{"formula": "reaction step from MoOCl3* and AlH3* to AlH3Cl* and MoOCl2* on the Mo(110) facet", "xc": "harmonic transition-state theory on optB88-vdW//rev-vdW-DF2", "remark": "the same calculation in rev-vdW-DF2 missed its lab check on barriers; only an estimate, as no saddle converged; further bonds break past the saddle", "log10 of the forward rate constant in s⁻¹ (200 °C, per site at unit coverages)": 2.7, "log10 of the forward rate constant in s⁻¹ (300 °C, per site at unit coverages)": 4.4, "log10 of the forward rate constant in s⁻¹ (400 °C, per site at unit coverages)": 5.6}
{"formula": "bond scission of adsorbed CH3C(CH)CH3 that gives CH3C(C)CH3* and H* on ruthenium (10-11)", "xc": "harmonic transition-state theory on r2SCAN+rVV10//rev-vdW-DF2", "remark": "the same calculation in rev-vdW-DF2 missed its lab check on barriers", "log10 of the forward rate constant in s⁻¹ (200 °C)": 12.2, "log10 of the forward rate constant in s⁻¹ (300 °C)": 12.5, "log10 of the forward rate constant in s⁻¹ (400 °C)": 12.6, "log10 of the backward rate constant in s⁻¹ (300 °C, per site at unit coverages)": 5.9}